First-principles data

With DFT (PBEsol), we obtain for Li2MgHgN2 (R3m) a shear modulus (Hill average) of 47.43 GPa, a Young's modulus (Hill average) of 121.8 GPa, an elastic constant C11 of 152.6 GPa, an elastic constant C12 of 39.44 GPa, an elastic constant C13 of 83.85 GPa and an elastic constant C33 of 129.5 GPa. Calculations on Ti2Co (I4/mmm) (+2.4% uniaxial strain along [110]) with hybrid DFT (HSE06) yield a net magnetic moment of 0.15 μB per atom. Calculations on In2B2N3Sb (Imm2, no. 44) with DFT (r2SCAN) yield a density of states within about 0.2 eV of the Fermi level of 0.160 states/eV per atom. Experimentally, unstrained FeSi (phase not stated) has a saturation moment per atom of 0.1 μB (5 K, disordered alloy, per Fe atom, magnetisation measurements). Calculations on FeSi (P21/c, no. 14) (ε = +1.6% along [100], all other strain components zero) with DFT (PBEsol) yield a net magnetic moment of 0.39 μB per atom. With CAM-B3LYP, we obtain for Sn3PbO8 (Pm, no. 6) (-1% (001) biaxial strain) an onset of strong absorption (10 per μm) of 5.767 eV, a reflectance at 589 nm of 9.608 %, a refractive index at 589 nm of 1.898, an extinction coefficient at 589 nm of 0.000, a refractive index at 193 nm of 2.255 and an extinction coefficient at 193 nm of 0.345. Calculations on RhNi3Al4 (P4/mmm) with DFT (r2SCAN) yield a bulk modulus of 185 GPa. With hybrid DFT (HSE06), we obtain for BAlPSb (Fmm2, no. 42) (remark: doubtful: it includes the strain energy of another functional's geometry) an energy relative to the P-4m2 order of -18.92 meV/atom. With HSE03, we obtain for Pd8Mn (I4/mmm, no. 139) a density of states within about 0.2 eV of the Fermi level of 0.485 states/eV per atom, a spin polarisation near the Fermi level of -60.49 % and a largest spin moment on one atom of 4.435 μB.